In2BiTe3, (10-10)-oriented film, ~8 Å thick ({211} of the parent cubic lattice), outermost In replaced by Sc / DFT-PBEsol / average distance from each atom to its closest neighbor 2.878 Å / thickness excluding van der Waals radii 5.990 Å / shortest interatomic distance between a substituted site and the remainder of the film 2.760 Å
(100) monoclinic Na4ZrCO6 surface (space group C2), thickness t = 9.3 Å / DFT-PBE / average distance from each atom to its closest neighbor 1.825 Å / film thickness measured between the outermost atomic centers 7.689 Å / minimum nearest-neighbour distance 1.293 Å
(11-20) rhombohedral Ge5Si3C2 surface (space group R3m), thickness t = 3.6 Å / DFT-PBEsol / average distance from each atom to its closest neighbor 2.042 Å / film thickness measured between the outermost atomic centers 3.151 Å / minimum nearest-neighbour distance 1.768 Å
Bi2Pd (space group I4/mmm), (100) surface, 8.4 Å film / DFT-PBE / average distance from each atom to its closest neighbor 2.891 Å / film thickness measured between the outermost atomic centers 6.726 Å / minimum nearest-neighbour distance 2.771 Å
rhombohedral Sn3Se5S (space group R3), nanosheet, N = 2 layers / PBE+D3(BJ) / average distance from each atom to its closest neighbor 2.667 Å / thickness excluding van der Waals radii 9.204 Å / average layer-to-layer distance 5.993 Å
(100) orthorhombic TiNbO4 surface (space group Cmmm), thickness t = 13.2 Å / DFT-r2SCAN / average distance from each atom to its closest neighbor 1.913 Å / film thickness measured between the outermost atomic centers 12.85 Å / minimum nearest-neighbour distance 1.816 Å
(110) thortveitite-type cadmium pyroarsenate surface (space group C2/m), thickness t = 16.7 Å / DFT-PBE / average distance from each atom to its closest neighbor 1.817 Å / film thickness measured between the outermost atomic centers 15.69 Å / minimum nearest-neighbour distance 1.705 Å
(100) tetragonal BaCdPF surface (space group P4/nmm), thickness t = 4.3 Å / DFT-PBEsol / average distance from each atom to its closest neighbor 2.529 Å / film thickness measured between the outermost atomic centers 2.206 Å / minimum nearest-neighbour distance 2.522 Å
Bi2BrI5 (space group Cm), sheet, 1 layer / PBE+D3(BJ) / average distance from each atom to its closest neighbor 3.021 Å / thickness excluding van der Waals radii 3.697 Å / cell parameter a 7.524 Å / b lattice parameter 12.90 Å
SiPb (space group P63mc), (10-10) surface, 3.8 Å film / DFT-PBE / average distance from each atom to its closest neighbor 2.684 Å / film thickness measured between the outermost atomic centers 2.097 Å / minimum nearest-neighbour distance 2.684 Å
(110) B2 cobalt aluminide surface (space group Pm-3m), thickness t = 10.0 Å / DFT-PBEsol / average distance from each atom to its closest neighbor 2.415 Å / film thickness measured between the outermost atomic centers 8.192 Å / minimum nearest-neighbour distance 2.374 Å
(101) tetragonal CsMn2P2 surface (space group I4/mmm), thickness t = 7.3 Å / DFT-PBEsol / average distance from each atom to its closest neighbor 2.477 Å / film thickness measured between the outermost atomic centers 6.009 Å / minimum nearest-neighbour distance 2.191 Å
PdNb2SeS5, nanosheet / DFT-PBE / average distance from each atom to its closest neighbor 2.431 Å / thickness excluding van der Waals radii 3.855 Å / cell parameter a 3.300 Å / b lattice parameter 18.33 Å / average distance from S to its 3 nearest neighbors 2.488 Å / average distance from Se to its 3 nearest neighbors 2.575 Å
(111) L12-ordered Au3Cu surface, thickness t = 11.5 Å / DFT-r2SCAN / average distance from each atom to its closest neighbor 2.781 Å / film thickness measured between the outermost atomic centers 9.297 Å / minimum nearest-neighbour distance 2.734 Å
(010) FeB-type titanium monosilicide surface, thickness t = 9.1 Å / DFT-PBE / average distance from each atom to its closest neighbor 2.461 Å / film thickness measured between the outermost atomic centers 7.505 Å / minimum nearest-neighbour distance 2.383 Å
(110) tetragonal RuCuAl2 surface (space group P4/mmm), thickness t = 4.3 Å / DFT-PBEsol / average distance from each atom to its closest neighbor 2.539 Å / film thickness measured between the outermost atomic centers 2.283 Å / minimum nearest-neighbour distance 2.520 Å
α-GeTe (space group R3m), (11-20) surface, 12.5 Å film / DFT-PBEsol / average distance from each atom to its closest neighbor 2.789 Å / film thickness measured between the outermost atomic centers 10.62 Å / minimum nearest-neighbour distance 2.779 Å
(111) beta-lead(II) fluoride surface, thickness t = 17.0 Å / DFT-PBEsol / average distance from each atom to its closest neighbor 2.490 Å / film thickness measured between the outermost atomic centers 14.94 Å / minimum nearest-neighbour distance 2.446 Å
(11-20) rhombohedral zinc germanium nitride surface (space group R3m), thickness t = 6.4 Å / DFT-PBE / average distance from each atom to its closest neighbor 1.865 Å / film thickness measured between the outermost atomic centers 5.385 Å / minimum nearest-neighbour distance 1.776 Å
(110) tetragonal ScAlN2 surface (space group P4/mmm), thickness t = 12.8 Å / DFT (LDA) / average distance from each atom to its closest neighbor 2.071 Å / film thickness measured between the outermost atomic centers 10.76 Å / minimum nearest-neighbour distance 1.965 Å
(11-20) hexagonal YAuGe surface (space group P63mc), thickness t = 4.5 Å / DFT-PBE / average distance from each atom to its closest neighbor 2.776 Å / film thickness measured between the outermost atomic centers 2.528 Å / minimum nearest-neighbour distance 2.695 Å
(11-20) rhombohedral InGaPSb surface (space group R3m), thickness t = 8.5 Å / DFT-PBEsol / average distance from each atom to its closest neighbor 2.461 Å / film thickness measured between the outermost atomic centers 7.163 Å / minimum nearest-neighbour distance 2.314 Å
(100) tetragonal BSbO4 surface (space group I-4), thickness t = 12.0 Å / DFT-r2SCAN / average distance from each atom to its closest neighbor 1.521 Å / film thickness measured between the outermost atomic centers 10.78 Å / minimum nearest-neighbour distance 1.350 Å
α-germanium selenide, nanosheet, N = 4 layers / rev-vdW-DF2 / average distance from each atom to its closest neighbor 2.570 Å / thickness excluding van der Waals radii 19.16 Å / average layer-to-layer distance 5.519 Å
(010) orthorhombic WZrSi2 surface (space group Pmc21), thickness t = 20.0 Å / DFT-PBE / average distance from each atom to its closest neighbor 2.535 Å / film thickness measured between the outermost atomic centers 18.91 Å / minimum nearest-neighbour distance 2.401 Å
rhombohedral InGaS2 (space group R3m), nanosheet, N = 2 layers / PBE+D3(BJ) / average distance from each atom to its closest neighbor 2.447 Å / thickness excluding van der Waals radii 12.86 Å / average layer-to-layer distance 7.920 Å
trigonal zirconium disulfide (space group P-3m1), nanosheet, N = 3 layers / PBE+D3(BJ) / average distance from each atom to its closest neighbor 2.559 Å / thickness excluding van der Waals radii 14.39 Å / average layer-to-layer distance 5.732 Å
MnP-type CrP (space group Pnma), (001) surface, 11.9 Å film / DFT-PBE (remark: doubtful) / average distance from each atom to its closest neighbor 2.307 Å / film thickness measured between the outermost atomic centers 11.23 Å / minimum nearest-neighbour distance 2.300 Å
(11-20) trigonal NbSi2C3 surface (space group P3m1), thickness t = 7.9 Å / DFT-PBEsol / average distance from each atom to its closest neighbor 1.872 Å / film thickness measured between the outermost atomic centers 6.505 Å / minimum nearest-neighbour distance 1.787 Å
(100) monoclinic Mg2Zn3O5 surface (space group C2/m), thickness t = 13.6 Å / DFT-PBE / average distance from each atom to its closest neighbor 2.084 Å / film thickness measured between the outermost atomic centers 12.90 Å / minimum nearest-neighbour distance 2.016 Å
CsCNS (space group Pnma), (100) surface, 4.1 Å film / DFT-r2SCAN / average distance from each atom to its closest neighbor 1.768 Å / film thickness measured between the outermost atomic centers 3.811 Å / minimum nearest-neighbour distance 1.180 Å
(110) cubic MgZrRuGa surface (space group F-43m), thickness t = 9.1 Å / DFT-PBEsol / average distance from each atom to its closest neighbor 2.619 Å / film thickness measured between the outermost atomic centers 8.248 Å / minimum nearest-neighbour distance 2.573 Å